First-principles data

amorphous In-Ga-Zn-O (In:Ga:Zn = 1:1:2), O atom (bonded to 4 In at 2.21 to 2.34 Å), melt-quench model no. 6, without defects
functional: r²SCAN
remark: such values missed their lab check; a learned potential made the glass
C_Q(¹⁷O): 4.44 MHz
η$_Q$: 0.45

8-formula-unit anatase TiO$_2$ cell containing 2 Ga_Ti and 1 oxygen vacancy (V_O), energetically most favorable arrangement found, stress-free (C2/m), referred to the ideal anatase cell with a ≤ b
functional: PBEsol on r2SCAN+rVV10 geometries
remark: this method missed its lab check; the anatase cell is probably only metastable
ε$_∞$,aa: 5.70
electronic dielectric constant ε$_∞$ along b: 5.12
high-frequency dielectric constant along c: 5.29

α-quartz SiO2 (P3221), interstitial Ir, charge +1, spin 1, about C2 symmetry, nucleus: O with 2 Si at 1.62 to 1.64 Å, 2.58 Å from the atom with the most spin, mean of 2 alike
functional: DD-PBE0 on HSE06 geometries
¹⁷O isotropic hyperfine coupling constant: -27.5 MHz
anisotropic ¹⁷O hyperfine coupling constant b (A∥ = a + 2b): -3.38 MHz
¹⁷O NQCC: -5.50 MHz
net unpaired spin inside the atomic Voronoi polyhedron: 0.052 electrons

free-standing brookite TiO$_2$ nanosheet with (100) faces and 6 cation layers, orientation given for a 9.2 × 5.4 × 5.1 Å bulk cell, top and bottom each with 1 × (O exchanged for 2 Cl) per 28 Å²
functional: r2SCAN+rVV10
remark: not checked against measurements; these methods wrongly put other TiO2 phases below rutile
energy relative to the bulk rutile (P42/mnm) phase and free HCl and H2O at 0 K: 238.4 meV per cation
energy of the bulk counterpart above bulk rutile (P42/mnm): -15.8 meV per cation

surface reaction SiHI* → SiI* + H* on the Si-terminated PtSi(011) surface (axes b < a < c)
functional: optB88-vdW//rev-vdW-DF2
remark: the same calculation in rev-vdW-DF2 missed its lab check
forward activation barrier from the adsorbed reactant: 0.43 eV

cesium interstitial in methylated silica glass (SiCOH) with two methyls per three silicon atoms, charge q = +1, average of all cells
functional: PBEsol on r2SCAN geometries
remark: not checked against measurements; the glass is a bond-switching model
ΔE‡ for 10 Å migration from the lowest-energy site: 0.83 eV

tetragonal ZrO$_2$ in P42/nmc with Y at 6.25% and Ga at 6.25% of the cation sites and O vacancies at 3.12% of the O sites for charge neutrality, σ = 0, single SQS configuration, Zr$_{28}$Y$_2$Ga$_2$O$_{62}$
functional: HSE06 on r2SCAN+rVV10 geometries
remark: the same calculation in r2SCAN+rVV10 missed its lab check
energy difference from the polar Pca2_1 phase, E − E(Pca2_1): -22.5 meV per formula unit

reaction of CH$_3$C(O)OOH with Si(OH)$_3$(GeH$_3$) in water to give CH$_3$COOH and Si(OH)$_3$(OGeH$_3$), 1 M undissociated species in pure water, implicit solvent only
functional: ωB97M-V/SMD//B3LYP-D4
remark: checked against only a few measurements
ΔG at 25 °C: -473.2 kJ mol⁻¹
electronic reaction energy: -481.9 kJ mol⁻¹

AlMe2Cl adsorbed on bare NiAl(110), coverage 1.08 per nm², intact
functional: rev-vdW-DF2
remark: the same calculation in r2SCAN+rVV10 missed its lab check; counts from the monomer, though the vapour can be largely dimers
adsorption energy (negative if bound): -1.15 eV

rupture of the Si–N linkage upon NH$_2$O⁻ attack on Si(NH$_2$)$_3$–NH$_2$ (a molecular model of silicon nitride) in aqueous media, plus 3 explicit H2O, etchant conc. 1 M, proceeding associatively
functional: r2SCAN-D4/SMD//B3LYP-D4
remark: this method missed its lab check
G(product complex) − G(separated reactants) at 25 °C: -20.7 kJ mol⁻¹

layered hexagonal (held flat) GaN with Gd on 41.7% of the cation sites, stress-free, one quasi-random Ga28Gd20N48 cell
functional: r²SCAN
remark: not checked against measurements
unit-cell parameter a: 3.662 Å
cell length c: 4.930 Å

Ca1 Ni2 Si1 (P6$_3$/mmc, no. 194)
functional: GGA-PBEsol
remark: not checked against measurements
EPC constant λ: 0.328
transport electron-phonon coupling constant λ$_{tr}$ along a: 0.327
transport EPC constant λ$_{tr}$ (c axis): 0.307
logarithmically averaged phonon energy ħω_log: 19.1 meV

gas-phase ion-pair formation e⁻ + SiMe2(nBu) → SiMe2⁻ + nBu⁺ (rearranged) + e⁻
functional: ωB97M-V//ωB97X-D3(BJ)
remark: not checked against measurements
0 K thermochemical threshold energy: 9.05 eV

Cl-loss channel forming MoO$_2$Cl(AsH$_3$)⁻ in DEA to gaseous MoO$_2$Cl$_2$(AsH$_3$)
functional: B2GP-PLYP-D3(BJ)//ωB97X-D3(BJ)
remark: not checked against measurements; a ground state's spin is unsure
0 K thermochemical threshold energy: 1.89 eV

amorphous HfO$_2$ with 6.7×10¹⁴ OH/cm², reaction PH2(tBu) → C4H10P* + H* (by P-H scission, with the H going to the surface's O; PH2(tBu) = (tert-butyl)phosphine), 1.19 nm² supercell
functional: r2SCAN+rVV10
remark: one patch of a glass that a learned potential made; other bonds change too
Bader partial charge on the reacting Hf atom in the transition-state structure: 2.65 e
Bader partial charge on the reacting O atom in the transition-state structure: -1.27 e
Bader partial charge on the reacting P atom in the transition-state structure: 0.51 e
Bader partial charge on the reacting H atom in the transition-state structure: 0.44 e

wurtzite GaN (P63mc), Al on Ga's site next to F on N's site, charge +2
functional: r²SCAN
⟨q$_{Bader}$⟩ over 2 N atoms at 3.4 Å from the defect centre: -1.60 e
⟨q$_{Bader}$⟩ over 2 Ga atoms at 3.7 Å from the defect centre: 1.62 e
⟨q$_{Bader}$⟩ over 2 Ga atoms at 3.9 Å from the defect centre: 1.62 e
atoms-in-molecules (AIM) charge of one nitrogen atom 3.9 Å from the defect's center: -1.60 e
⟨q$_{Bader}$⟩ over 2 N atoms at 4.2 Å from the defect centre: -1.60 e